## tetragonal Sn2IrRhCa [No. 129]
r²SCAN results
cell length a: 4.462 angstrom
length of lattice vector c: 10.81 angstrom
ρ_calc: 8.834 g/cm³
mean NN distance: 2.773 angstrom
shortest interatomic distance: 2.593 angstrom

## orthorhombic NiNbGe (010) surface [No. 62], 3.7 Å film
SG4 results
near-Fermi-level density of states (DOS, window half-width ≈ 0.2 eV): 1.094 states/eV per atom

## trigonal Pd4HfTe5Se5 [No. 156], neutral tellurium-site vacancy (site 3 of 5), 45-atom cell
HSE06 results
near-Fermi-level density of states (DOS, window half-width ≈ 0.4 eV): 0.307 states/eV per atom

## tetragonal Sn2In2RuMn [No. 90]
MACE-MPA-0 (machine-learned potential) results
average volume per atom: 20 Å3/atom

## monoclinic SnPbSSe [No. 8], arsenic at the sulfur position (site 1 of 2), 1 in 9
r2SCAN+rVV10 results
remark: doubtful
energy of substitution: 1.1 eV

## cubic InRhZrMg (110) surface [No. 216], 9.3 Å film
MS-B86bl results
electron work function: 3.6 eV

## orthorhombic Al2GaAs3 (100) surface [No. 31], 6.0 Å film
optB86b-vdW results
IP: 5.4 eV

## La2PtPd, (11-20) film, about 8 Å thick ({110} on the underlying cubic axes), with Lu for the outermost La
PBEsol results
electron work function: 3.9 eV